DFT results

[GGA-PBEsol] Na₃LiSb₂Nb₂O₁₂ [R3] (remark: doubtful: it includes the strain energy of another functional's geometry): energy of mixing ΔE_mix (reference states: Li₂SbNbO₆ and Na₂SbNbO₆, both in space group R3) = 14.51 meV/atom
[PBE+rVV10L] NaLiSbNbO6 [R3] (remark: doubtful: it includes the strain energy of another functional's geometry): energy of mixing ΔE_mix (reference states: Li₂SbNbO₆ and Na₂SbNbO₆, both in space group R3) = 20.12 meV/atom